DFT results

one Ir adatom at the triangular-microfaceted B step of the Os(0001) surface; r2SCAN+rVV10; nearest-neighbour distance to Os at the foot of the step 2.51 angstrom; Bader partial charge at the base of the step -0.35 e; unsigned Hirshfeld atomic spin moment at the foot of the step 0.00 μ_B